First-principles data

At the r2SCAN level, Li8PoO6 (space group R-3) shows an electron mass m* in the basal (ab) plane of 1.1 m_0 and a conduction-band effective mass along c of 0.89 m_0.
According to r²SCAN+rVV10, Sr4NTe2 (space group I4/mmm) (remark: metallic, and in good metals electrons carry most of the heat) has a bulk modulus divided by modulus of rigidity of 2.22, a longitudinal speed of sound of 3.60 km/s, a shear wave velocity of 1.91 km/s, an average acoustic velocity of 2.14 km/s, a Debye temp. of 203 K and a minimum lattice thermal conductivity κ_min of 0.42 W m⁻¹ K⁻¹.
At the r2SCAN level, RbLiSiH6 (space group P312) shows an electron mass m* in the basal (ab) plane of 0.55 m_0 and a conduction-band effective mass along c of 0.38 m_0.
At the r²SCAN+rVV10 level, Ba2TiS4 (space group P21/m) shows an electron mass parallel to the b-axis of 1.1 m_0, a m_e* (7° from [001]) of 1.6 m_0 and a m_e* at 7° from the (100) plane normal of 10 m_0.